According to DFT (PBE), Fe2NiAl (space group P42/mmc) has a formation energy per atom of -0.28 eV per atom.
According to DFT (PBE), NaIrPtP2 (space group P3121) has a formation energy per atom of -0.55 eV per atom.
At the HSE06 hybrid DFT level, fluorite uranium dioxide shows a formation energy per atom of -3.79 eV per atom. As measured, it has a formation enthalpy of -270 kcal/mol (298 K).
At the r²SCAN+rVV10 level, NbVF6 (space group R-3) shows a formation energy per atom of -3.21 eV per atom.
According to r²SCAN+U, Ni6SeO8 (space group Fm-3m) has a formation energy per atom of -1.01 eV per atom.
According to r2SCAN meta-GGA, Li4RhOsO6 (space group C2/m) has a formation energy per atom of -1.65 eV per atom.
At the DFT (PBE) level, SrCuP (space group P63/mmc) shows a formation energy per atom of -0.84 eV per atom.
At the r²SCAN+U level, MnInF3 (space group Pm-3m) shows a formation energy per atom of -2.47 eV per atom.
According to r2SCAN meta-GGA, Hf3Ni2Si3 (space group Cmcm) has a formation energy per atom of -0.90 eV per atom.
At the r2SCAN meta-GGA level, Mn2ScMoO6 (space group R3) shows a formation energy per atom of -2.44 eV per atom.
According to DFT-LDA, CrCoRu2P2 (space group Pmn2_1) has a formation energy per atom of -0.54 eV per atom.
At the r2SCAN meta-GGA level, B20 MnSi (space group P213) (no spin) shows a formation energy per atom of -0.21 eV per atom. In experiments on MnSi (P213), the formation enthalpy is -58.62 kJ/mol, or -0.30375 eV/atom.
According to r2SCAN meta-GGA, Rb2ZnO2 (space group Ibam) has a formation energy per atom of -1.42 eV per atom.
At the HSE06 hybrid DFT level, BiCdO2I (space group Cmcm) shows a formation energy per atom of -0.98 eV per atom.
According to r2SCAN meta-GGA, Li4EuYbSn2 (space group P4/mmm) has a formation energy per atom of -0.55 eV per atom.
At the r²SCAN+rVV10 level, Na3CrP2 (space group Ibam) shows a formation energy per atom of -0.46 eV per atom.
At the r²SCAN+U+rVV10 level, NiVOF5 (space group P-1) shows a formation energy per atom of -2.55 eV per atom.
According to r²SCAN+U, Fe5V3O12 (space group P2_1) has a formation energy per atom of -1.99 eV per atom.
According to r²SCAN+U, O3-NaTiO2 has a formation energy per atom of -2.73 eV per atom.
According to DFT (PBE), Ta2Os5SiB (space group Pmc2_1) has a formation energy per atom of -0.31 eV per atom.
According to r2SCAN meta-GGA, Ag2RuTaO6 (space group P2_1/c) has a formation energy per atom of -1.48 eV per atom.
According to r2SCAN meta-GGA, BaMo6S8 (space group R-3) has a formation energy per atom of -1.06 eV per atom.
According to DFT (PBE), GaTeI (space group Pmn2_1) has a formation energy per atom of -0.43 eV per atom.
At the HSEsol level, double perovskite Cs2NaBiF6 shows a formation energy per atom of -2.73 eV per atom.